First-principles data

DFT-PBEsol run on K2Pd2CoS4 (Fmmm), spins alternating (100) planes finished: maximum site-projected spin moment = 0.917 μ_B, energy relative to the ferromagnetically initialized state = 9.56 meV per Co atom
hybrid DFT (HSE06) run on LaMnSbO6 (P312), +2% biaxial strain in the (0001) plane, other dimensions held finished: maximum site-projected spin moment = 2.816 μ_B